First-principles data

crystal, symmetry, method, one-shot GW bandgap before subtracting the exciton binding energy [eV]
KVO3, P21, "G0W0@r2SCAN, before the exciton", 5.25
α-NaOH, "Cmcm, orthorhombic", "G0W0@r2SCAN, before the exciton", 6.86
LiGaS2, "I-42d, tetragonal", "G0W0@r2SCAN, before the exciton", 4.98
gamma-LiAlO2, -, "G0W0@r2SCAN, before the exciton", 8.24
KBrO3, "R3m, rhombohedral", "G0W0@r2SCAN, before the exciton", 6.88
Ba2MgB6O12, R-3m, "G0W0@r2SCAN, before the exciton", 8.52
LiLa2TaO6, "R-3, rhombohedral", "G0W0@r2SCAN, before the exciton", 6.79
BaMg2Mo3O12, R-3c, "G0W0@r2SCAN, before the exciton", 7.08